With LDA on r2SCAN+rVV10 geometries, we obtain for a free-standing (101) film of 6 cation layers cut from tetragonal (P42/nmc) Hf0.5Zr0.5O2 (indexed on a 3.6 × 3.6 × 5.2 Å cell, Hf and Zr in alternate planes, 1×2 cell, bare, doped with 2 La for Hf and 1 O vacancy per 90 Å² cell, dopants in the middle layers) (remark: not checked against measurements; the doped film is only metastable) a La dissolution energy from hexagonal-phase La2O3, with monoclinic HfO2 as by-product of 0.176 eV per La. With r2SCAN+rVV10, we obtain for a free-standing ZrO2 slab (parent phase: monoclinic P21/c, orientation: (-111), cation layers: 6) (p(2×1), clean surfaces, 2 La on Zr sites plus 1 O vacancy per 89 Å², dopants one cation layer below the surface) (remark: not checked against measurements) a La dissolution energy from hexagonal-phase La2O3, with monoclinic ZrO2 as by-product of 0.881 eV per La and an E_vac offset change vs. undoped film (dopant-side face − far face) of -0.18 eV.